First-principles data

Crystal, Symmetry, Case, Functional, Average Bader charge of 4 As atoms 2.5 Å from the defect center [e], Average Bader charge of 12 Ga atoms 4.1 Å from the defect center [e]
zinc-blende GaAs, F-43m, "Ta on Ga's site, charge +2", r2SCAN, -0.81, 0.67